Simulation summary

Crystal & Space group & Theory & Elastic constant C44 [GPa] & Poisson's ratio (Hill average) \\
\hline
Ti$_3$RhNi$_2$ intermetallic & P4/mmm & SevenNet-l3i5 (machine-learned potential) & 36.57 & 0.428 \\